Simulation summary

## intermetallic Be2Hf (P6/mmm), (11-20) facet, 15.1 Å film
HSE results
remark: doubtful: it includes the strain energy of another functional's geometry
surface energy per unit area: 2.76 J/m2

## MgPb3SSeTe2 (P1)
GGA-PBEsol results
mixing energy relative to MgPb3S3Se and MgPb3Te3Se in the Cm structure: 23.63 meV/atom

## Cd2GeTe4 (I-42m)
r²SCAN results
remark: doubtful
mh* (harmonic average over directions): 0.382 m₀

## thortveitite-type In2O7Si2, Hf(In), 1 in 6
HSE results
remark: doubtful: it includes the strain energy of another functional's geometry
substitution energy E_sub: -3.58 eV